First-principles data

Calculations on tetragonal KFeAs in P4/nmm, No. 129 with MACE-MPA-0 (machine-learned potential) (remark: without LO-TO splitting) yield a highest zone-center phonon frequency of 239 cm-1.

With DFT (PBEsol), we obtain for monoclinic La2PdAl2 in C2/m, No. 12 (remark: without LO-TO splitting) a highest zone-center phonon frequency of 304 cm-1.

With MACE-MPA-0 (machine-learned potential), we obtain for trigonal BaZrNb2O8 in P-3m1, No. 164 (remark: without LO-TO splitting) a highest zone-center phonon frequency of 885 cm-1.

With DFT (PBEsol), we obtain for trigonal NaLiBe2P2 in P-3m1, No. 164 (remark: without LO-TO splitting) a highest zone-center phonon frequency of 674 cm-1.

Calculations on Ta3Nb8 in C2/m with PET-OMat-S (machine-learned potential) (remark: without LO-TO splitting) yield a highest zone-center phonon frequency of 191 cm-1.

Calculations on monoclinic In2HfCl2Br4 in C2/m, No. 12 with MACE-MPA-0 (machine-learned potential) (remark: without LO-TO splitting) yield a highest zone-center phonon frequency of 283 cm-1.

Calculations on WPt4Cu3 in I4/mmm with PET-OMat-S (machine-learned potential) (remark: without LO-TO splitting) yield a highest zone-center phonon frequency of 204 cm-1.

With SevenNet-0 (machine-learned potential), we obtain for MgNiO3 in Pnma (remark: without LO-TO splitting) a highest zone-center phonon frequency of 464 cm-1.

Calculations on TiCrIrZn in F-43m with MACE-MPA-0 (machine-learned potential) (remark: without LO-TO splitting) yield a highest zone-center phonon frequency of 240 cm-1.

With DFT (PBEsol), we obtain for NbW8 in I4/mmm (remark: without LO-TO splitting) a highest zone-center phonon frequency of 254 cm-1.

With EAM (force field), we obtain for Co2AgAl in P-6m2 (remark: without LO-TO splitting) a highest zone-center phonon frequency of 299 cm-1.

Calculations on trigonal Cs2LiIrBr6 in P-3m1, No. 164 with PET-OMAD-S (machine-learned potential) (remark: without LO-TO splitting) yield a highest zone-center phonon frequency of 277 cm-1.